Computed values

[DFT (PBEsol)] CeCoNiAs2 (space group P4/nmm): volume = 15.6 Å³ per atom
[DFT (PBEsol)] IrSi2 (space group Fm-3m): density of states within about 0.2 eV of the Fermi energy = 0.321 states/eV per atom, ⟨vF⟩ = 8.249 10⁵ m/s, GH = 25.31 GPa, Young's modulus (Voigt–Reuss–Hill average) = 72.81 GPa, C11 = 215.6 GPa, C12 = 187.0 GPa
[vdW-DF2] TaVW2 (space group Fm-3m) (remark: without LO-TO splitting): highest-frequency Γ mode without LO–TO splitting = 237 cm^-1
[DFT (r2SCAN)] Li4Cu3 (space group I4/mmm) (remark: without LO-TO splitting): highest-frequency Γ mode without LO–TO splitting = 358 cm^-1